Q: What does r2SCAN give for monoclinic Lu$_4$Al$_2$O$_9$?
A: The theoretical minimum direct energy gap is 4.59 eV.